Simulation summary

When orthorhombic Al$_{2}$GaAuLa (100) (Imm2) (6.5 Å thin film) is calculated with HSE03, the WF is 3.91 eV. When the (010) surface of Mg2SiO4 (Fddd) (11.6 Å film) is calculated with r2SCAN+D3(BJ), the ionization potential is 7.60 eV. When Se substituting for Br (site 3 of 4) in Sc7CBr12 (R3) (1 in 24) is calculated with r2SCAN-L (remark: doubtful: it includes the strain energy of another functional's geometry), the substitutional energy is 0.51 eV. When neutral antisite In on the Hf sublattice in tetragonal InRu$_{2}$Hf (P4/mmm) (32-atom simulation cell, with respect to the elemental phases) is calculated with PBEsol, the energy of formation is 1.75 eV. We ran r2SCAN on Ta-site Hf (site 1 of 2) in monoclinic Nb$_{8}$Ta$_{3}$ (C2/m) (doped with 11.1% hafnium) and found that its DOS within ~0.4 eV of E$_{F}$ is 1.348 states/eV per atom. We ran r2SCAN on N substituting for O in Rb3WO3F3 (R3) (1 in 9) and found that its net spin magnetisation per cell is 1 μB. When neutral antisite Cr on the Ru sublattice in cubic RuCr$_{2}$ (Fd-3m) (supercell of 24 atoms) is calculated with HSE06, the DOS within ~0.4 eV of E$_{F}$ is 0.721 states/eV per atom. When tetragonal Au$_{2}$LaGe$_{2}$ (I4/mmm) is calculated with r2SCAN+rVV10, the DOS within ~0.4 eV of E$_{F}$ is 0.270 states/eV per atom. We ran N12 on tetragonal Ga$_{5}$Co$_{4}$Fe (101) (P4/mmm) (11.1 Å thin film) and found that its DOS within ~0.2 eV of E$_{F}$ is 0.716 states/eV per atom, its spin polarisation of the electronic states near the Fermi level is -17.25 % and its maximum local spin moment is 1.900 μB. We ran HSE03 on Ag-site Au in orthorhombic AgPt$_{3}$La$_{4}$ (Pmm2) (1/4 substitution) and found that its DOS within ~0.4 eV of E$_{F}$ is 0.693 states/eV per atom. We ran N12 on Sr4MnRe3Si4 (I-42m) (remark: not the ground state) and found that its heat of formation is -0.21 eV per atom. We ran r2SCAN on monoclinic ZrHf$_{2}$Ba$_{2}$O$_{8}$ (C2/m) (remark: doubtful) and found that its m$_{h}$* (harmonic average over directions) is 3.122 m_0.